Computed values

Calculations on TeSe<sub>3</sub>O<sub>8</sub> (Pm) with SevenNet-0+D3(BJ) (machine-learned potential) (remark: doubtful: the cell and its end members may not have kept one structure) yield a formation energy referenced to the Pmc21 phases of SeO<sub>2</sub> and TeO<sub>2</sub> of 6.837 meV atom⁻¹. With r²SCAN+D3(BJ), we obtain for TeSeO<sub>4</sub> (Pmc2<sub>1</sub>) (remark: doubtful: the cell and its end members may not have kept one structure) a formation energy referenced to the Pmc21 phases of SeO<sub>2</sub> and TeO<sub>2</sub> of -3.825 meV atom⁻¹.